We ran revTPSS on the (101) surface plane of Ba1 Bi2 Mg2 (I4/mmm) (17.6 Å thin film) and found that its EA is 3.83 eV. When the (112̄0) surface plane of Au1 Ba2 P1 (R3̄m) (9.3 Å thin film) is calculated with HSEsol+SOC, the EA is 2.47 eV. We ran WC on the (100) surface of TlIn4I5 (Immm) (9.6 Å film) and found that its EA is 2.75 eV. We ran HSE on the (110) surface plane of Cd1 Po1 (F4̄3m) (14.2 Å thin film) and found that its EA is 4.22 eV. When the (010) surface plane of Al1 In1 Te3 (Cc) (12.9 Å thin film) is calculated with r²SCAN, the EA is 4.19 eV. When the (110) surface of Pb7S3Se4 (C2/m) (8.3 Å film) is calculated with DFT-LDA, the EA is 4.03 eV. When the (110) surface plane of La2 Mg1 O4 (Cmce) (5.0 Å thin film) is calculated with GGA-PBEsol, the EA is 1.43 eV. We ran r²SCAN on the (110) surface plane of Al1 Co1 Cu1 Ta1 (F4̄3m) (4.2 Å thin film) and found that its EA is 4.61 eV.